First-principles data

With r2SCAN+rVV10, we obtain for K6MnSe4 (P6_3mc) an effective mass of holes in the a–b plane of 44 mₑ and a hole mass parallel to the c-axis of 1.9 mₑ.
Calculations on Pd7P2Te (I4/mmm) with r²SCAN yield a 400–700 nm absorption cross section per volume of a sphere in water in the small-particle limit of 19 μm²/μm³ and a 700–1350 nm absorption cross section per volume of a sphere in water in the small-particle limit of 6.3 μm²/μm³.
With r2SCAN+rVV10, we obtain for Mn2Se3 (R-3m) a Bader partial charge averaged over Mn sites of 1.16 e and a Bader partial charge averaged over Se sites of -0.77 e.
With r²SCAN, we obtain for La3Pd7B2 (R-3m) a lightness in the CIE L*a*b* color space of 76, an a* of 3, a CIELAB b* of 2 and a chroma in the CIE L*a*b* colour space of 3.
With r2SCAN shifted to the HSE06 gap, we obtain for Ca5Cu2N4 (P4/ncc) a static index of refraction (electronic only) of 2.51, an optical dielectric constant of 6.28, an index of refraction n for 589 nm light of 2.65, a double refraction at long wavelengths of 0.197, a Δn at 589 nm of 0.504 and a direct-transition absorption onset at α = 1 × 10⁴ cm⁻¹ of 1.27 eV.
With r²SCAN, we obtain for MnCuZn2 (P4/mmm) a cell volume per atom of 13.4 Å³ per atom.
With r2SCAN+U, we obtain for Cu3WO6 (Pa-3) a max. atomic-sphere spin moment ms of 0.68 Bohr magnetons and an energy difference E_non-AM − EAM between the most stable non-altermagnetic and altermagnetic orders of -2.7 meV per magnetic atom.
Calculations on Ba3PdAl10O20 (C2/m) with r²SCAN yield a mean Bader basin volume V_Bader of Ba of 23.7 Å³, a mean Bader basin volume V_Bader of Pd of 10.6 Å³, a mean Bader basin volume V_Bader of Al of 3.5 Å³ and a mean Bader basin volume V_Bader of O of 15.3 Å³.
With r²SCAN, we obtain for YAg6F12 (R-3) an elastic constant C11 of 70.0 GPa, an elastic constant C12 of 47.2 GPa, an elastic constant C13 of 59.0 GPa, an elastic constant C33 of 97.8 GPa, an elastic constant C44 of 14.8 GPa and an elastic constant C14 of -0.7 GPa.
With HSE, we obtain for Zr2O(AsO4)2 (Cmce) a computed min. direct gap of 6.20 eV and a computed fundamental gap including spin–orbit effects of 6.20 eV.
Calculations on Sc6TeSe5 (C2/m) with HSE yield a computed bandgap of 0.00 eV.
Calculations on Nb4Mo2Ge3C3 (C2/c) with r²SCAN yield a n(Nb 4d) per atom summed over filled states of 4.1, an EF-referenced center of mass of the occupied Nb 4d partial DOS of -3.54 eV, a n(Mo 4d) per atom summed over filled states of 5.2, an EF-referenced center of mass of the occupied Mo 4d partial DOS of -3.49 eV, a n(Ge 4s) per atom summed over filled states of 1.4 and an EF-referenced center of mass of the occupied Ge 4s partial DOS of -9.15 eV.